formula; functional; remark; thermochemical threshold energy at 0 K [eV]
the gas-phase dissociative electron attachment e⁻ + Mo(NtBu)2Me2 → Mo(NtBu)2Me + CH3⁻; PBE0-D3(BJ)//ωB97X-D3(BJ); not checked against measurements; 3.00
gas-phase ion-pair formation e⁻ + Ni(EtCp)H → Ni(EtCp)⁺ + H⁻ + e⁻; r2SCAN-D4//ωB97X-D3(BJ); "not checked against measurements; a ground state's spin is unsure"; 8.86
gas-phase dissociative ionization e⁻ + MgCpBr → MgBr⁺ + Cp + 2 e⁻; CCSD(T)//ωB97X-D3(BJ); not checked against measurements; 11.27
electron-impact fragmentation of MoO2(OH) gas into the positive ion MoO2⁺ and the negative ion OH⁻; CCSD(T)//ωB97X-D3(BJ); "not checked against measurements; some of this molecule's thresholds have a large triples correction"; 11.62
gas-phase dissociative ionization e⁻ + SiCl2(OMe2) → SiCl(OMe2) + Cl⁺ + 2 e⁻; r2SCAN-D4//ωB97X-D3(BJ); not checked against measurements; 17.40
TaF⁻ formation by electron attachment to gas-phase TaFCl with loss of a neutral chlorine atom; ωB97M-V//ωB97X-D3(BJ); "not checked against measurements; a ground state's spin is unsure"; 4.27
the gas-phase dissociative electron attachment e⁻ + YO → Y + O⁻; PBE0-D3(BJ)//ωB97X-D3(BJ); "not checked against measurements; an atom's spin-orbit lowering may be too small"; 5.76
gas-phase dissociative electron attachment e⁻ + AlMe2(nPr) → AlMe2 + nPr⁻; B2GP-PLYP-D3(BJ)//ωB97X-D3(BJ); not checked against measurements; 3.38
gas-phase dissociative ionization e⁻ + SiMe3(nBu) → SiMe3 + nBu⁺ (rearranged) + 2 e⁻; PBE0-D3(BJ)//ωB97X-D3(BJ); not checked against measurements; 10.67
gas-phase ion-pair formation e⁻ + IrCp(C2H4) → Ir(C2H4)⁺ + Cp⁻ + e⁻; PBE0-D3(BJ)//ωB97X-D3(BJ); not checked against measurements; 9.63
the gas-phase dissociative ionization e⁻ + GeMe3(CH2Ph) → GeMe2(CH2Ph)⁺ + CH3 + 2 e⁻; PBE0-D3(BJ)//ωB97X-D3(BJ); not checked against measurements; 9.28
gas-phase dissociative electron attachment e⁻ + SiMe3(NH2) → SiMe2(NH2) + CH3⁻; B2GP-PLYP-D3(BJ)//ωB97X-D3(BJ); not checked against measurements; 3.84